* interstitial O in the near-interface region of the Al₂O₃/As-terminated In₀.₅Ga₀.₅As(001) system, 0.2 Å into the In0.5Ga0.5As from interface 1, the upper As-terminated (001) face of In0.5Ga0.5As against Al2O3, bonded to 1 Al + 1 As at charge +2, bonded to 1 Al + 1 As at charge 0: TASK (remark: one site in one model; shallow levels aren't counted; includes a wider rearrangement of the stack) equilibrium defect charge state across the full band gap of In₀.₅Ga₀.₅As 0.00 e